Calculated properties

HSE06 hybrid DFT run on 3R-CuO₂Y, (0001) plane strained biaxially by +3%, remaining dimensions unchanged finished: average distance from each atom to its closest neighbor = 1.963 Å, shortest Y nearest-neighbour distance = 2.326 Å, d_max from Y to its first coordination shell = 2.326 Å
r2SCAN meta-GGA run on In₅N₂Sb₃ in Imm2, +1.6% uniaxial deformation along [010], cell otherwise fixed finished: average distance from each atom to its closest neighbor = 2.506 Å, shortest N nearest-neighbour distance = 2.141 Å, d_max from N to its first coordination shell = 2.265 Å
HSE06 hybrid DFT run on Mg₃Pb₄S₇ in R3̄m, applied [11̄00]–[0001] shear of +0.75% finished: average distance from each atom to its closest neighbor = 2.798 Å, shortest Pb nearest-neighbour distance = 2.921 Å, d_max from Pb to its first coordination shell = 2.962 Å
r2SCAN meta-GGA run on GaCoF6 in R-3, on the lattice of CrCoF6 finished: average distance from each atom to its closest neighbor = 1.893 Å, mean bond length between the Ga site and its 6 nearest neighbours = 1.890 Å
r2SCAN meta-GGA run on Cs₂O₂Sn in P1̄, lattice parameters set to Cs₂PbO₂ values finished: average distance from each atom to its closest neighbor = 2.417 Å, mean bond length between the Sn site and its 3 nearest neighbours = 2.085 Å
DFT (PBEsol) run on Ti2CoMg in F-43m, on the lattice of Mn2CoMg finished: average distance from each atom to its closest neighbor = 2.523 Å, mean bond length between the Ti site and its 8 nearest neighbours = 2.523 Å
HSE06 hybrid DFT run on Al₂As₃B₄PSb₂ in Cm, +3% uniaxial deformation along [010], cell otherwise fixed finished: average distance from each atom to its closest neighbor = 2.178 Å, shortest Sb nearest-neighbour distance = 2.255 Å, d_max from Sb to its first coordination shell = 2.296 Å
r2SCAN meta-GGA run on Cd₆FNSiSn in F4̄3m, lattice parameters set to Ca₆SnSiNF values finished: average distance from each atom to its closest neighbor = 2.578 Å, mean bond length between the Cd site and its 2 nearest neighbours = 2.414 Å
HSE06 hybrid DFT run on Cl₅Rb₂SbSe in I4mm, applied [110]–[001] shear of +1.12% finished: average distance from each atom to its closest neighbor = 2.714 Å, shortest Cl nearest-neighbour distance = 2.454 Å, d_max from Cl to its first coordination shell = 2.457 Å
rVV10 run on V2SnPt2S10 in Cm, on the lattice of V2SnPt2Se10 finished: average distance from each atom to its closest neighbor = 2.441 Å, mean bond length between the S site and its 3 nearest neighbours = 2.512 Å
rVV10 run on C₆H₂Br₄ in P2₁/c, lattice parameters set to C₆H₂Cl₄ values finished: average distance from each atom to its closest neighbor = 1.462 Å, mean distance between the Br site and its first-shell neighbors = 1.907 Å
rev-vdW-DF2 run on AlHS in P1, lattice parameters set to GaSH values finished: average distance from each atom to its closest neighbor = 1.804 Å, mean bond length between the Al site and its 4 nearest neighbours = 2.394 Å